Computed values

Formula	System	Method	Remark	Average binding energy per N with μ_N = E(NH3, g) − (3/2) E(H2, g), negative if exothermic [eV]
vicinal Ru(10-15) surface covered by a layer of atomic N	9.9 N atoms per nm²	BEEF-vdW on rescaled rev-vdW-DF2 geometries	the same calculation in rev-vdW-DF2 missed its lab check on pure metals; metastable, as a structure with two adatoms bonded lies lower	0.48
layer of atomic N on the ferromagnetic Ni(111) surface	4.2 N atoms per nm²	r2SCAN+rVV10 on rescaled rev-vdW-DF2 geometries	the same calculation in rev-vdW-DF2 missed its lab check on pure metals	0.83